At the MS-PBEl level, the (11-20) hexagonal NbIrCo surface (space group P63/mmc) (film 8.4 angstroms in thickness) shows a work function φ of 4.56 eV.

At the hybrid DFT (HSE06) level, the (001) orthorhombic SrCuSn2 surface (space group Cmcm) (film 9.0 angstroms in thickness) shows a work function φ of 4.02 eV.